Calculated properties

The recoil ejection of Ti from the surface of initially bare TiN(100), then modified (N replaced by O: 5.6 per nm²) (kick along the outward normal to the Ti atom, which has 3 Ti-N and 2 Ti-O bonds to the surface and lies 0.27 Å below the highest atom, 0.71 nm² cell at 0 K) was studied in r2SCAN molecular dynamics (remark: not checked against measurements; the free atom's calculated spin isn't the real one's), where its outward kinetic energy of the emitted titanium atom far from the surface, estimated for a recoil of 7.839 eV equals 0.34 eV and its outward kinetic energy of the emitted titanium atom far from the surface, estimated for a recoil of 11.23 eV equals 3.58 eV.